DFT results

Si2CGe (No. 156), B substitutional on C (site 1 of 2), site fraction 1/8
functional: r2SCAN+rVV10
density of states within about 0.4 eV of the Fermi level: 0.101 states/eV per atom

NbMo3S7Se (P3m1)
functional: PBE
density of states within about 0.4 eV of the Fermi level: 0.197 states/eV per atom

Hf2Te2H3F (No. 69)
functional: PBEsol
density of states within about 0.4 eV of the Fermi level: 0.279 states/eV per atom

GeSb2Te4 (No. 166), neutral Te vacancy (next to 3 Ge and 3 Te), 28-site supercell
functional: PBEsol
density of states within about 0.4 eV of the Fermi level: 0.524 states/eV per atom

TaSi3C2Ge2 (No. 6), neutral Si on the Ge site (2-fold site), 32-site supercell
functional: PBE
density of states within about 0.4 eV of the Fermi level: 0.215 states/eV per atom

In2AsSb (No. 166), neutral In vacancy, 28-site supercell
functional: PBE
density of states within about 0.4 eV of the Fermi level: 0.457 states/eV per atom

Co3Mn3AsSbP (No. 174)
functional: r2SCAN
density of states within about 0.4 eV of the Fermi level: 0.528 states/eV per atom
spin polarisation near the Fermi level: -6.22 %
largest spin moment on one atom: 3.436 μB

rock-salt LaTe
functional: rSCAN
density of states within about 0.4 eV of the Fermi level: 0.677 states/eV per atom

PtSeTe (No. 156), neutral interstitial Pt, 27-site supercell
functional: SCAN
density of states within about 0.4 eV of the Fermi level: 0.351 states/eV per atom

HfTiCN (No. 160), neutral Ti vacancy, 28-site supercell
functional: AM05
density of states within about 0.4 eV of the Fermi level: 0.206 states/eV per atom

TiHfN2 (No. 5)
functional: PBEsol
density of states within about 0.4 eV of the Fermi level: 0.402 states/eV per atom

MoSi (No. 198)
functional: WC
density of states within about 0.4 eV of the Fermi level: 0.653 states/eV per atom

Si5C3Ge2 (No. 44), Ga substitutional on Si (site 3 of 3), doped with 10% gallium
functional: optB88-vdW
remark: doubtful
density of states within about 0.4 eV of the Fermi level: 0.112 states/eV per atom

MnP-type NiGe (010), slab thickness = 7.0 Å
functional: PBEsol
density of states within about 0.4 eV of the Fermi level: 0.553 states/eV per atom

PdCdLi2 (No. 225)
functional: PBEsol
density of states within about 0.4 eV of the Fermi level: 0.310 states/eV per atom

TiRbPBr2 (No. 187), neutral interstitial Cu atom, 35-site supercell
functional: r2SCAN
density of states within about 0.4 eV of the Fermi level: 0.271 states/eV per atom

R8 Ge (No. 148), In on a lattice site (site 2 of 2), site fraction 1/32
functional: PBE
density of states within about 0.4 eV of the Fermi level: 0.196 states/eV per atom

Cu4SeTe3 (No. 187), As substitutional on Te (site 1 of 2), site fraction 1/12
functional: PBE
density of states within about 0.4 eV of the Fermi level: 0.471 states/eV per atom

Nb3Ir (Pm-3n), Au substituting for Ir, 1 in 8
functional: r2SCAN
density of states within about 0.4 eV of the Fermi level: 0.722 states/eV per atom

BiPtSb (No. 146), Si substitutional on Sb (site 2 of 2), site fraction 1/8
functional: TPSS
density of states within about 0.4 eV of the Fermi level: 0.310 states/eV per atom

Li2Ca (No. 141), La substitutional on Ca, site fraction 1/8
functional: MS2
density of states within about 0.4 eV of the Fermi level: 0.751 states/eV per atom

Al4NiCoRu2 (No. 166)
functional: PBE
density of states within about 0.4 eV of the Fermi level: 0.253 states/eV per atom

PbSiGe2 (No. 160), neutral Pb on the Si site, 28-site supercell
functional: MS2
density of states within about 0.4 eV of the Fermi level: 0.132 states/eV per atom

ZrHfN2 (No. 164), neutral N vacancy (next to 3 Hf and 3 Zr), 32-site supercell
functional: PBEsol
density of states within about 0.4 eV of the Fermi level: 0.302 states/eV per atom

Co (No. 225), neutral interstitial N atom, 27-site supercell
functional: PBEsol
density of states within about 0.4 eV of the Fermi level: 1.052 states/eV per atom
spin polarisation near the Fermi level: -58.58 %
net spin moment of the cell: 41.13 μB
largest spin moment on one atom: 1.700 μB

Hg2STe (No. 160)
functional: LDA
density of states within about 0.4 eV of the Fermi level: 0.092 states/eV per atom

NiCo2Fe3 (No. 123)
functional: PBE
density of states within about 0.4 eV of the Fermi level: 0.984 states/eV per atom
spin polarisation near the Fermi level: -69.37 %
largest spin moment on one atom: 2.793 μB

PbPd3 (No. 221)
functional: PBEsol
remark: doubtful
density of states within about 0.4 eV of the Fermi level: 0.247 states/eV per atom

Ti3HfSi8 (No. 21), Mg substitutional on Ti (site 2 of 2), site fraction 1/6
functional: LDA
density of states within about 0.4 eV of the Fermi level: 0.349 states/eV per atom

Ti2CN (Pmmn), S substituting for N, 1 in 8
functional: r2SCAN
density of states within about 0.4 eV of the Fermi level: 0.307 states/eV per atom

CdGe3S4 (No. 160)
functional: r2SCAN
remark: doubtful
density of states within about 0.4 eV of the Fermi level: 0.038 states/eV per atom

FeNi (No. 166), neutral Ni vacancy, 32-site supercell
functional: PBE
density of states within about 0.4 eV of the Fermi level: 1.098 states/eV per atom
spin polarisation near the Fermi level: -51.99 %
net spin moment of the cell: 50.63 μB
largest spin moment on one atom: 2.592 μB